[DFT (r2SCAN)] hexagonal Sc3RuGa3Sn2 (space group No. 189): C_abs/V of a small sphere in water (400–700 nm) = 8.7 μm²/μm³, C_abs/V of a small sphere in water (700–1350 nm) = 3.8 μm²/μm³
[DFT (r2SCAN)] tetragonal Sc5AgAu4 (space group No. 123): C_abs/V of a small sphere in water (400–700 nm) = 26 μm²/μm³, C_abs/V of a small sphere in water (700–1350 nm) = 9.7 μm²/μm³
[DFT (r2SCAN)] Ba3PtAg (space group Cmmm): C_abs/V of a small sphere in water (400–700 nm) = 33 μm²/μm³, C_abs/V of a small sphere in water (700–1350 nm) = 10 μm²/μm³
[DFT (r2SCAN)] tetragonal BaY2Zn3 (space group No. 123): C_abs/V of a small sphere in water (400–700 nm) = 21 μm²/μm³, C_abs/V of a small sphere in water (700–1350 nm) = 7.5 μm²/μm³
[DFT (r2SCAN)] orthorhombic Ba3Au2Sn7 (space group No. 65): C_abs/V of a small sphere in water (400–700 nm) = 20 μm²/μm³, C_abs/V of a small sphere in water (700–1350 nm) = 4.5 μm²/μm³
[DFT (r2SCAN)] hexagonal Zr4InC2Te (space group No. 187): C_abs/V of a small sphere in water (400–700 nm) = 17 μm²/μm³, C_abs/V of a small sphere in water (700–1350 nm) = 5.9 μm²/μm³
[DFT (r2SCAN)] Ba2GaAl7 (space group P-4m2): C_abs/V of a small sphere in water (400–700 nm) = 9.8 μm²/μm³, C_abs/V of a small sphere in water (700–1350 nm) = 4.6 μm²/μm³
[DFT (r2SCAN)] monoclinic Y6GeAs3S2 (space group No. 12): C_abs/V of a small sphere in water (400–700 nm) = 13 μm²/μm³, C_abs/V of a small sphere in water (700–1350 nm) = 8.3 μm²/μm³
[DFT (r2SCAN)] monoclinic Sc5Pd2Pt5 (space group No. 12): C_abs/V of a small sphere in water (400–700 nm) = 23 μm²/μm³, C_abs/V of a small sphere in water (700–1350 nm) = 5.6 μm²/μm³
[DFT (r2SCAN)] hexagonal Sc3Ni2Al4 (space group No. 174): C_abs/V of a small sphere in water (400–700 nm) = 15 μm²/μm³, C_abs/V of a small sphere in water (700–1350 nm) = 4.2 μm²/μm³
[DFT (r2SCAN)] orthorhombic TaW6Mo5 (space group No. 71): C_abs/V of a small sphere in water (400–700 nm) = 10 μm²/μm³, C_abs/V of a small sphere in water (700–1350 nm) = 4.5 μm²/μm³
[DFT (r2SCAN)] orthorhombic Sr2Ag4Zn3 (space group No. 69): C_abs/V of a small sphere in water (400–700 nm) = 27 μm²/μm³, C_abs/V of a small sphere in water (700–1350 nm) = 3.5 μm²/μm³
[DFT (r2SCAN)] orthorhombic Y3Pd2Ge3 (space group No. 63): C_abs/V of a small sphere in water (400–700 nm) = 16 μm²/μm³, C_abs/V of a small sphere in water (700–1350 nm) = 5.9 μm²/μm³
[DFT (r2SCAN)] monoclinic Ni3Te2 (space group No. 11): C_abs/V of a small sphere in water (400–700 nm) = 25 μm²/μm³, C_abs/V of a small sphere in water (700–1350 nm) = 6.4 μm²/μm³
[DFT (r2SCAN)] cubic DyAuPb (space group No. 216): C_abs/V of a small sphere in water (400–700 nm) = 12 μm²/μm³, C_abs/V of a small sphere in water (700–1350 nm) = 2.1 μm²/μm³
[DFT (r2SCAN)] orthorhombic Ti2NiRh5 (space group No. 55): C_abs/V of a small sphere in water (400–700 nm) = 6.3 μm²/μm³, C_abs/V of a small sphere in water (700–1350 nm) = 3.0 μm²/μm³
[DFT (r2SCAN)] anti-CdI2-type Ta2C: C_abs/V of a small sphere in water (400–700 nm) = 13 μm²/μm³, C_abs/V of a small sphere in water (700–1350 nm) = 5.1 μm²/μm³
[DFT (r2SCAN)] orthorhombic SrAu3 (space group No. 47): C_abs/V of a small sphere in water (400–700 nm) = 16 μm²/μm³, C_abs/V of a small sphere in water (700–1350 nm) = 11 μm²/μm³
[DFT (r2SCAN)] monoclinic Hf3Zr2As2 (space group No. 12): C_abs/V of a small sphere in water (400–700 nm) = 15 μm²/μm³, C_abs/V of a small sphere in water (700–1350 nm) = 5.0 μm²/μm³
[DFT (r2SCAN)] monoclinic Nb4Pt (space group No. 12): C_abs/V of a small sphere in water (400–700 nm) = 11 μm²/μm³, C_abs/V of a small sphere in water (700–1350 nm) = 2.9 μm²/μm³
[DFT (r2SCAN)] orthorhombic YPt2In5 (space group No. 71): C_abs/V of a small sphere in water (400–700 nm) = 13 μm²/μm³, C_abs/V of a small sphere in water (700–1350 nm) = 4.3 μm²/μm³
[r2SCAN+rVV10] trigonal EuMn2O8 (space group No. 164): C_abs/V of a small sphere in water (400–700 nm) = 9.8 μm²/μm³, C_abs/V of a small sphere in water (700–1350 nm) = 3.6 μm²/μm³
[DFT (r2SCAN)] rhombohedral Sr2CaPdPt8 (space group No. 166): C_abs/V of a small sphere in water (400–700 nm) = 18 μm²/μm³, C_abs/V of a small sphere in water (700–1350 nm) = 4.0 μm²/μm³
[DFT (r2SCAN)] orthorhombic HfTa5 (space group No. 65): C_abs/V of a small sphere in water (400–700 nm) = 21 μm²/μm³, C_abs/V of a small sphere in water (700–1350 nm) = 3.2 μm²/μm³
[DFT (r2SCAN)] cubic RbLi4Ag3F12 (space group No. 204): C_abs/V of a small sphere in water (400–700 nm) = 2.2 μm²/μm³, C_abs/V of a small sphere in water (700–1350 nm) = 0.15 μm²/μm³
[DFT (r2SCAN)] tetragonal Ni3Ga (space group No. 139): C_abs/V of a small sphere in water (400–700 nm) = 20 μm²/μm³, C_abs/V of a small sphere in water (700–1350 nm) = 3.8 μm²/μm³
[DFT (r2SCAN)] tetragonal Ti3MoZn2 (space group No. 123): C_abs/V of a small sphere in water (400–700 nm) = 13 μm²/μm³, C_abs/V of a small sphere in water (700–1350 nm) = 5.1 μm²/μm³
[DFT (r2SCAN)] trigonal LiLuCu2As2 (space group No. 164): C_abs/V of a small sphere in water (400–700 nm) = 11 μm²/μm³, C_abs/V of a small sphere in water (700–1350 nm) = 2.8 μm²/μm³
[DFT (r2SCAN)] CoRuZnGe (space group F-43m): C_abs/V of a small sphere in water (400–700 nm) = 19 μm²/μm³, C_abs/V of a small sphere in water (700–1350 nm) = 5.1 μm²/μm³
[DFT (r2SCAN)] trigonal La2Cu7Al12 (space group No. 147): C_abs/V of a small sphere in water (400–700 nm) = 12 μm²/μm³, C_abs/V of a small sphere in water (700–1350 nm) = 3.6 μm²/μm³
[DFT (r2SCAN)] monoclinic SrMg3Cu (space group No. 11): C_abs/V of a small sphere in water (400–700 nm) = 21 μm²/μm³, C_abs/V of a small sphere in water (700–1350 nm) = 3.6 μm²/μm³
[DFT (r2SCAN)] monoclinic Mg2ZrNb3N6 (space group No. 12): C_abs/V of a small sphere in water (400–700 nm) = 21 μm²/μm³, C_abs/V of a small sphere in water (700–1350 nm) = 5.4 μm²/μm³